- amorphous InGaZnO4 with 6.9 OH per nm², reaction O-H* + SnCl4 → O-SnCl3* + HCl (first ligand exchange), 1.16 nm² cell: r²SCAN+rVV10 (remark: this method missed its lab check on barriers; a higher saddle may lie on the way; no saddle was found; one patch of a glass that a learned potential made; other bonds change too) intrinsic activation energy (adsorbed state to transition state) 1.39 eV
- the gas-phase dissociation LaCl2(OSiMe3) → LaCl(OSiMe3) + Cl: ωB97M-V//ωB97X-D3(BJ) (remark: not checked against measurements) ΔE_diss(0 K) 5.37 eV
- α-cristobalite SiO2(101) with 2.4 OSiMe3 and 2.4 OH per nm², surface O atom (bonded to H and Si, and to Al of the adsorbate; 3.4 Å below the adsorbate-free surface's top heavy atom) beside intact adsorbed AlHMe2, coverage 0.61 per nm²: HSE06 ΔSCF on r²SCAN+rVV10 geometries (remark: its lab check passed, but had no case like this; one of several forms of this termination) EB(O 1s) (adsorbate-free surface E_vac = 0, calibrated to one experimental line) 538.96 eV, oxygen 1s core-electron binding energy shift (ΔCEBE) from the same level in the substrate 1.73 eV
- BCl3 adsorbed on bare Au(111), coverage 0.86 per nm², intact: r²SCAN+rVV10 (remark: this method missed its lab check; the real surface's reconstruction is left out) E_ads (negative for stable adsorption) -0.52 eV